Calculated properties

With r²SCAN, we obtain for ZrSb in P213 a Poisson's ratio (Voigt–Reuss–Hill average) of 0.263, a speed of sound (longitudinal, polycrystalline) of 4.991 km/s, an isotropic aggregate V_S of 2.830 km/s and an elastic-constant Debye temperature T_D of 330.2 K.